DFT-HSE06 run on Fe2Pt2PdMn2Ni (C2/m) (remark: doubtful: it relaxed to a cell whose proportions differ from the given one's by over 8%) finished: theoretical band gap = 0.00 eV
DFT-r2SCAN run on Cu2HgSiSeS2Te (No. 8), +3% [001] uniaxial strain, lateral dimensions fixed finished: theoretical band gap = 0.46 eV
DFT-HSE06 run on MgRuNi2C (P4/mmm) (remark: without LO-TO splitting) finished: highest zone-center phonon frequency = 543 cm-1
DFT (LDA) run on BaAu2 (No. 191) finished: elastic constant C33 = 52.83 GPa, elastic constant C44 = 23.73 GPa, Poisson's ratio (Hill average) = 0.352, longitudinal speed of sound in a polycrystal = 2.761 km/s, transverse speed of sound in a polycrystal = 1.321 km/s, elastic Debye temperature = 148.9 K